{"compound": "SrBa2O3", "space_group": "#70", "method": "GGA-PBEsol", "Voigt–Reuss–Hill shear modulus [GPa]": 42.46, "VRH Young's modulus [GPa]": 108.4, "Voigt-Reuss-Hill Poisson ratio ν_VRH": 0.277}
{"compound": "BiInS", "space_group": "#12", "system": "two-dimensional crystal, 3-layer slab", "method": "rVV10", "electron affinity [eV]": 4.38}